Calculated properties

GaHg₂AgSe₃S (Cm, no. 8) | PET-OMat-S+D3(BJ) (machine-learned potential) | formation energy -0.3 eV/atom
calcium rhodium lithium nitride Ca₂RhLiN (P4/mmm, no. 123) | PBEsol | formation energy -0.5 eV/atom
PbHg3ZnTe5 (R3m) | PET-OMAD-S (machine-learned potential) | formation energy -0.2 eV/atom
ruthenium palladium silicide RuPdSi (F4̄3m, no. 216) | HSE06 (remark: doubtful: it includes the strain energy of another functional's geometry) | formation energy -0.5 eV/atom
intermetallic TiRu₂Pt₂Al₃ (P4mm, no. 99) | WC (remark: doubtful: it includes the strain energy of another functional's geometry) | formation energy -0.9 eV/atom
GaLiSiSe₄ (I4̄, no. 82) | PBEsol | formation energy -0.7 eV/atom
intermetallic SrIrZn (P6̄m2, no. 187) | AM05 | formation energy -0.1 eV/atom
iridium silicide IrSi₂ (I4/mcm, no. 140) | LDA (remark: doubtful: it includes the strain energy of another functional's geometry) | formation energy -0.4 eV/atom
indium nitride InN (P6̄m2, no. 187) | r2SCAN+rVV10 | formation energy 0.4 eV/atom [measured: InN (P63mc): formation enthalpy = -4.8 kcal/mol (298 K)]
intermetallic PtAu (P4/nmm, no. 129) | optB88-vdW | formation energy 0.0 eV/atom
intermetallic WNbMo₃ (R3m, no. 160) | PBEsol | formation energy -0.1 eV/atom
zirconium titanium vanadium nitride Zr₂TiVN₄ (I4/mmm, no. 139) | r2SCAN (remark: not the ground state; doubtful) | formation energy -1.8 eV/atom
BaCo2Sb2 (I4/mmm) | r2SCAN | formation energy -0.4 eV/atom
barium gold arsenide BaAuAs (P6̄m2, no. 187) | PET-OMat-S (machine-learned potential) | formation energy -0.9 eV/atom
intermetallic RuAgZnSn (F4̄3m, no. 216) | optB88-vdW | formation energy 0.1 eV/atom
intermetallic Pd₂Co₃In₃ (P6̄2m, no. 189) | PBEsol | formation energy 0.1 eV/atom
intermetallic Y₂Zr₂Zn₃Cd (I4mm, no. 107) | PET-MAD-S 1.6 (machine-learned potential) | formation energy -0.3 eV/atom
titanium tungsten tantalum carbide TiWTaC₃ (Imm2, no. 44) | LDA (remark: doubtful: it includes the strain energy of another functional's geometry) | formation energy -0.6 eV/atom
NiSbTe (Pmn2₁, no. 31) | HSE06 | formation energy -0.3 eV/atom
magnesium tin oxide Mg₃SnO (Pm3̄m, no. 221) | RPA@r2SCAN | formation energy -1.2 eV/atom
InAuTeSe (P1, no. 1) | LDA (remark: doubtful: it includes the strain energy of another functional's geometry) | formation energy -0.2 eV/atom
In₂CdCu₂Se₃S₂ (Cm, no. 8) | r2SCAN+rVV10 (remark: doubtful: it includes the strain energy of another functional's geometry) | formation energy -0.6 eV/atom
NbAu₃Se₃Te (R3m, no. 160) | PET-OMat-S+D3(BJ) (machine-learned potential) | formation energy -0.2 eV/atom
SnZr₂Se₅Te (Cm, no. 8) | rVV10 | formation energy -0.9 eV/atom
intermetallic CdPdAu₆ (I4/mmm, no. 139) | WC (remark: doubtful: it includes the strain energy of another functional's geometry) | formation energy -0.1 eV/atom
InGa3AsSb3 (Pm) | r2SCAN | formation energy -0.2 eV/atom
rubidium lithium arsenide RbLi₂As (Fm3̄m, no. 225) | RPA@r2SCAN (remark: doubtful: it includes the strain energy of another functional's geometry) | formation energy -0.5 eV/atom
intermetallic PtCu₂Al (Pmm2, no. 25) | r2SCAN+rVV10 | formation energy -0.5 eV/atom
Ba₃STe₂ (I4/mmm, no. 139) | SCAN (remark: doubtful: it includes the strain energy of another functional's geometry) | formation energy -2.1 eV/atom
In₂SeBrCl₃ (Fmm2, no. 42) | r2SCAN | formation energy -0.6 eV/atom
scandium indium gallium nitride ScIn₂GaN₄ (Pmm2, no. 25) | SevenNet-0 (machine-learned potential) | formation energy -0.4 eV/atom
magnesium zinc telluride MgZn₃Te₄ (P4̄3m, no. 215) | vdW-DF3-opt2 | formation energy -0.5 eV/atom